Crystal & Case & Method & Remark & Result \\
\hline
Si(111) with every top Si atom bearing a single Cl & etch step (*Si)2SiCl2 + F2(g) → (*Si)SiCl2F + *SiF (F2 breaking the Si-Si back bond; once the site has reacted with 1 Cl2), 1.15 nm² cell & rev-vdW-DF2//r²SCAN+rVV10 & not checked against measurements; an adsorbed atom starts beneath the surface; includes the strain of a crowded layer & E$_{ads}$ before reaction (negative = bound) -0.11 eV; energy of reaction at the most stable site found, referenced to the separated reactants -7.37 eV \\
Si$_{0.5}$Ge$_{0.5}$(100)-(2×1), with one F on each dimer atom & etch step (*Ge)SiF3 + HF(g) → *GeH + SiF4(g) (HF breaking the last Si-Ge back bond; once the site has reacted with 2 F2), at a site where one Si atom starts bonded to F at 1.56, F at 1.59, F at 1.59, Ge at 2.36 Å, 1.22 nm² cell & RPBE//r²SCAN+rVV10 & not checked against measurements; one random arrangement of the alloy & E$_{ads}$ before reaction (negative = bound) 0.01 eV \\
amorphous SiO2 with 4.1 OH per nm² & etch step (*O)3Si(OH) + HCl(g) → (*O)2SiCl(OH) + *OH (HCl breaking the Si-O back bond), at a site where one Si atom starts bonded to O at 1.59, O at 1.61, O at 1.64, O at 1.65 Å, 1.45 nm² cell & rev-vdW-DF2//r²SCAN+rVV10 & not checked against measurements; one patch of a glass that a learned potential made; one site of one small amorphous model; the surface is metastable, as it has a lower form & E$_{ads}$ before reaction (negative = bound) -0.47 eV; reaction energy from the separated reactants to the product 0.57 eV; energy of reaction at the most stable site found, referenced to the separated reactants -0.66 eV \\
H/Ge(110) surface, H-covered everywhere but the reaction site & reaction Si2H6(g) → SiH3* + SiH3* (dissociative adsorption) at two bonded surface atoms (bare Ge and bare Ge), 1.36 nm² cell & r²SCAN+rVV10 & not checked against measurements & E$_{ads}$ before reaction (negative = bound) -0.39 eV; reaction energy relative to the separated reactants -1.99 eV \\
non-crystalline Si$_3$N$_4$ with areal densities of 4.3 fluorine atoms/nm² and 4.3 NH groups/nm² & etch step (*N)2SiF2 + CF4(g) → (*N)SiF3 + *N(CF3) (CF4 breaking the Si-N back bond; once the site has reacted with 1 HF), at the Si that starts bonded to F at 1.58, F at 1.58, N at 1.72 and N at 1.74 Å, whose 1.72 Å bond breaks, 1.16 nm² cell & r²SCAN+rVV10 & not checked against measurements; one patch of a glass that a learned potential made; one site of one small amorphous model; the surface is metastable, as it has a lower form & adsorption energy E$_{ads}$ before reaction (negative = exothermic) -0.33 eV \\
otherwise H-covered 4H-SiC(000-1) with bilayer steps & reaction C2H4(g) → C2H4* (addition to dangling bonds; one C atom bonds to each site) at an atom of a step's edge and a top atom bonded to it (bare Si and bare C), 2.62 nm² cell & ωB97M-V//r²SCAN+rVV10 & not checked against measurements & E$_{ads}$ before reaction (negative = bound) -0.42 eV; reaction energy relative to the separated reactants -2.53 eV \\